GaInO₃ (#161), ε_[0001] = +3%, uniaxial by r²SCAN => lowest optical phonon at the zone centre (negative if imaginary) 134.0 cm⁻¹